Crystal, Space group, Method, Largest spin moment on one atom [μB]
BaSrMn2O6, P63/mmc, r²SCAN, 2.790